DFT results

## HfTiSi in No. 139
optB88-vdW results
near-Fermi-level density of states (DOS, window half-width ≈ 0.2 eV): 0.911 states/eV per atom

## NiPt in No. 166
PBEsol+DMFT results
largest screened d-shell local moment in the paramagnetic phase: 0.518 μ_B
maximum short-time (τ = 0) d-shell moment: 1.055 μ_B
quasiparticle mass renormalisation: 2.367